With PET-OMat-S (machine-learned potential), we obtain for La2Cu2CSi2 in C2/m a volume per atom of 18.1 Å^3/atom. Calculations on MgSc2ZrO6 in R3 with DSH yield a calculated direct gap Eg,dir of 7.476 eV. Calculations on BeCu3Te4 in P-43m with HSE03+SOC yield a DOS within ~0.2 eV of EF of 0.440 states/eV per atom, a GH of 13.01 GPa, a polycrystalline Young's modulus (Hill) of 36.22 GPa, a c11 of 68.06 GPa, a c12 of 49.64 GPa and a c44 of 16.40 GPa. With PET-OMAD-S (machine-learned potential), we obtain for Ga6AsSb5 in R3 a bulk elastic modulus of 50 GPa. Calculations on FeCo5Ga2 in I4/mmm with GGA-PBEsol yield a DOS within ~0.2 eV of EF of 0.932 states/eV per atom, a spin polarization around the Fermi energy of -57.91 % and a maximum local spin moment of 2.677 Bohr magnetons. With rVV10, we obtain for C6H8F4Hg2N2 in P-1 (remark: without LO-TO splitting) a highest phonon wavenumber at q = 0 (without LO–TO splitting) of 3132 cm-1. Calculations on Pd2AuTl in P42/mmc with GGA-PBEsol yield a volume per atom of 16.9 Å^3/atom. Calculations on CdSn4S2Te3 in I4/mmm with r²SCAN yield a ρ_calc of 5.945 g/cc, an average nearest-neighbor distance of 2.902 Å, a unit-cell parameter a of 4.286 Å, a lattice parameter c of 31.45 Å and a mean bond length between the Cd site and its 6 nearest neighbours of 3.094 Å. Calculations on YNb2Al4 in I4/mmm with MACE-MPA-0 (machine-learned potential) yield a GH of 65.59 GPa, a polycrystalline Young's modulus (Hill) of 164.8 GPa, a c11 of 171.3 GPa, a c12 of 77.86 GPa, a c13 of 70.15 GPa and a c33 of 245.3 GPa. Calculations on MgAg2ZrSe4 in I-4 with HSE yield a calculated direct gap Eg,dir of 2.975 eV, a harmonic mean of the directional hole effective masses of 1.106 mₑ, a GH of 10.57 GPa, a polycrystalline Young's modulus (Hill) of 29.45 GPa, a c11 of 55.30 GPa and a c12 of 39.82 GPa. Calculations on UGeSe in I4/mmm (+1.5% uniaxial strain along [001], other dimensions held) with GGA-PBEsol yield an average nearest-neighbor distance of 2.824 Å, a minimum first-shell distance around Se of 2.855 Å and a longest Se bond length in the first coordination shell of 2.946 Å. Calculations on PuNi3 in R-3m with GGA-PBEsol yield a spin polarization around the Fermi energy of 70.65 % and a maximum local spin moment of 4.519 Bohr magnetons.